Simulation summary

Task: estimate the ωB97M-V//r2SCAN+rVV10 result for the reaction O-H* + Hf(NMe2)4 → O-Hf(NMe2)3* + HNMe2 (Hf(NMe2)4 = tetrakis(dimethylamido)hafnium) on aminated monoclinic HfO2(001), with 3.8 bridging NH2 and 3.8 bridging OH per nm² (1.06 nm² cell) (remark: r2SCAN+rVV10 missed its lab check on barriers; a lower path may exist; crowded by its periodic images; the slab has a lower form).
Answer: Ea from the adsorbed state 0.42 eV and transition-state energy referenced to the reactants at infinite separation -1.44 eV

Q: What does transition-state theory on rev-vdW-DF2//r2SCAN+rVV10 give for (ethylcyclopentadienyl)(pyrrolyl)ruthenium adsorbed on bare TiN(100) surface (supercell area 1.16 nm², p_gas = 10 Pa) (remark: not checked against measurements; a lower, reacted state exists)?
A: The log₁₀ of the equilibrium fractional surface coverage of the undissociated molecule at 250 °C, reactions excluded is -1.2.

Task: estimate the transition-state theory on r2SCAN+rVV10 result for H2 adsorbed on a full inhibitor layer of aniline (bound by aniline → C6H6N* + ½ H2; 2.7 per nm²) on pristine W(110) (supercell area 1.48 nm², p_gas = 10 Pa) (remark: this method missed its lab check on layers' densities and losses).
Answer: log₁₀ of the equilibrium fractional surface coverage of the undissociated molecule at 250 °C, reactions excluded -7.5

Task: estimate the transition-state theory on optB88-vdW//r2SCAN+rVV10 result for the reaction O-H* + NiCp2 → O-Ni(C5H5)* + CpH (NiCp2 = bis(cyclopentadienyl)nickel) at a full inhibitor layer of (dimethylamino)trimethylsilane (bound by SiMe3(NMe2) + H* → SiC3H9* + C2H7N; 2.8 per nm²), less one molecule per cell, on amorphous SiO2 with 4.1 OH per nm² (1.45 nm² cell, gas at 10 Pa) (remark: not checked against measurements; one patch of a glass that a learned potential made; the slab has a lower form; with estimated vibrations).
Answer: lg(r_net / s⁻¹) per site, competing pathways excluded, T = 150 °C -4.7, lg(r_net / s⁻¹) per site, competing pathways excluded, T = 250 °C -3.9 and lg(r_net / s⁻¹) per site, competing pathways excluded, T = 350 °C -3.3

Q: What does transition-state theory on rev-vdW-DF2//r2SCAN+rVV10 give for the reaction C8H20NSi* + H2 → SiMe2(nBu)(NMe2) + H* at a full inhibitor layer of butyl(dimethylamino)dimethylsilane (bound by SiMe2(nBu)(NMe2) → SiC8H20N* + ½ H2; 1.3 per nm²) on bare Cu(111) (1.48 nm² cell, gas at 10 Pa) (remark: r2SCAN+rVV10 missed its lab check on layers' densities and losses)?
A: The Arrhenius activation energy of the surface reaction starting from the adsorbed state at 250 °C is 0.67 eV, the log10 of the forward rate constant from the adsorbed state (s⁻¹) at 250 °C is 3.8, the decadic logarithm of the reverse reaction rate constant, k in s⁻¹, at 250 °C is -2.6, the Ea for desorption of the gaseous product (Arrhenius, 250 °C) is 1.06 eV, the log10(k_des/s⁻¹) of the gaseous product at 250 °C is 7.8 and the log10 of the reactive sticking coefficient at 250 °C is -8.9.

Task: estimate the transition-state theory on rev-vdW-DF2//r2SCAN+rVV10 result for tricarbonyl(trimethylenemethane)ruthenium adsorbed on a full inhibitor layer of butylamine (bound by BuNH2 → C4H10N* + ½ H2; 2.5 per nm²) on pristine Ru(0001) (simulation cell cross-section 1.57 nm²) (remark: not checked against measurements; it binds more strongly between the inhibitors; with estimated vibrations).
Answer: log10 of the rate coefficient for molecular desorption in s⁻¹ at 150 °C 12.6

Task: estimate the transition-state theory on optB88-vdW//r2SCAN+rVV10 result for the reaction O-[C6H11]* + Ru(EtCp)2 → O-Ru(EtCp)* + [C6H11]EtCp (Ru(EtCp)2 = bis(ethylcyclopentadienyl)ruthenium) at a full inhibitor layer of 3-hexyne (bound by hexyne + H* → C6H11*; 2.7 per nm²), less one molecule per cell, on amorphous WO3 with 4.1 × 10¹⁴ OH/cm² (model of W native oxide) (supercell area 1.46 nm², p_gas = 10 Pa) (remark: not checked against measurements; from a constrained structure, not a true saddle; one patch of a glass that a learned potential made; with estimated vibrations).
Answer: log10 of the forward rate constant from the adsorbed state (s⁻¹) at 250 °C -36.3

Task: estimate the transition-state theory on optB88-vdW//r2SCAN+rVV10 result for the reaction MoCl5 → MoCl4* + Cl* at a full inhibitor layer of butylphosphonic acid (bound by BuPO3H2 → PC4H10O3* + ½ H2; 5.2 per nm²) on distorted cubic TaN(100), bare (supercell area 1.54 nm², p_gas = 10 Pa) (remark: not checked against measurements; a structure isn't fully relaxed; each molecule is taken to wait as the bound ion; from a constrained structure, not a true saddle; its electronic state is in doubt; the adsorbed precursor is ionized, so this holds only at about one per cell; the final products' energy is unknown; the ideal slab's distortion is peculiar to this cell; with estimated vibrations).
Answer: lg(r_net / s⁻¹) per site, competing pathways excluded, T = 250 °C -44.8, lg(r_net / s⁻¹) per site, competing pathways excluded, T = 400 °C -32.5 and lg(r_net / s⁻¹) per site, competing pathways excluded, T = 550 °C -26.1

Q: What does r2SCAN+rVV10 give for the reaction Ru(dmbd)(CO)2* + H2 → Ru(dmbd)(CO)2(H2) (which leaves the surface) on amorphous MoO3 with 4.1 OH per nm² (a model of molybdenum's native oxide), carrying the product of Ru(dmbd)(CO)3 → Ru(dmbd)(CO)2* + CO (simulation cell cross-section 1.46 nm²) (remark: not checked against measurements; a structure isn't fully relaxed; its electronic state is in doubt; one patch of a glass that a learned potential made; the precursor's own reaction is doubtful)?
A: The reaction energy from the separated reactants to the adsorbed products is 0.18 eV and the ΔE_des (gaseous product) is 1.11 eV.